Compound; System; Method; Remark; Decadic logarithm of the reverse reaction rate constant, k in s⁻¹, at 250 °C; log10 of the reactive sticking coefficient at 250 °C
pristine (100) surface of TiN; "reaction [CO2]H* + RuO4 → [CO2]ORuO2(OH)* at a full inhibitor layer of HCOOH (bound by HCOOH → CHO2* + ½ H2; 5.6 per nm²), at a gas pressure of 10 Pa, in a 1.78 nm² simulation cell"; transition-state theory on rev-vdW-DF2//r²SCAN+rVV10; "not checked against measurements; its electronic state is in doubt; with estimated vibrations"; -4.6; -3.7